Calculated properties

Crystal, System, Theory, Remark, Result
0.25 ML O(hcp)/Ru(0001)-(2×2), "Hf atom (in Cl3Hf; bonded to 3 Cl, and to O and Ru of the surface) of the adsorbed product of the step HfCl4 → HfCl3* + Cl*, at a coverage of 0.99/nm²", r2SCAN+rVV10, the product may have lower forms, shortest bond length Hf-Cl 2.35 Å; longest bond length Hf-Cl 2.51 Å; bond length Hf-O (to the surface) 1.93 Å; bond length Hf-Ru (to the surface) 2.74 Å; height above the adsorbate-free surface's top heavy atom 1.3 Å
"bare Si(100), with buckled dimers (p(2×2))", "Hf atom (in Cl2Hf; bonded to 2 Cl, and to 3 Si of the surface) of reacted HfCl4 (split into Cl2Hf (on Si) and 2 × Cl (on Si)), coverage 0.85 per nm²", r2SCAN+rVV10, other products may be lower, shortest bond length Hf-Cl 2.29 Å; longest bond length Hf-Cl 2.30 Å; shortest bond length Hf-Si (to the surface) 2.61 Å; longest bond length Hf-Si (to the surface) 2.97 Å; height above the adsorbate-free surface's top heavy atom 1.4 Å